DFT results

| crystal | space group | case | method | result |
|---|---|---|---|---|
| Ca7W4O19 | C2/m | - | r2SCAN | effective mass of electrons 1.32 m₀ |
| Ga2SnTe | I-42d | - | r2SCAN's bands fitted to HSE06's (with spin-orbit coupling) | energy gap Eg of the band structure used, at the HSE06+SOC level 0.74 eV |
| columbite-type CdO6Ta2 | - | - | HSE06 | net spin moment 0.00 μB/atom |
| (501) BiO6Re2 surface | C2/c, no. 15 | - | r2SCAN | vacuum work function 4.80 eV |
| Ag3AsS4 | Pmn21, no. 31 | - | r2SCAN+rVV10 | volumetric mass density 5.02 g/cm3; formation energy with respect to competing phases 10 meV per atom; cohesive energy 3.24 eV/atom |
| Co3Ni13 | Amm2, no. 38 | - | r2SCAN+DMFT at 600 K with a fixed double counting, paramagnetic, with an assumed rate for phonons | DMFT resistivity at 600 K 43.5 μΩ cm |
| (310) Nb3Ni surface | Pm-3n, no. 223 | no spin | r2SCAN | specific surface energy 2.61 J m-2 |
| PrSnZn | Pnma, no. 62 | - | r2SCAN | ΔEf -0.64 eV/atom |